First-principles data

Formula  Space group  Case  Functional  Remark  Semilocal EA [eV]  Ionization potential (semilocal DFT) [eV]
Sr3Er2O5Cl2  I4/mmm  (001) surface  r2SCAN  4f levels left out  2.08  6.14
triclinic BaCdAs₂O₇  P1̄, triclinic  (010) slab  r2SCAN+rVV10  -  3.83  7.30
hafnon (HfSiO₄)  -  (100) slab  r2SCAN+rVV10  -  2.31  8.35
monoclinic Sr₃Be₂O₅  P2₁/c, monoclinic  (102̄) slab  r2SCAN+rVV10  -  0.31  4.84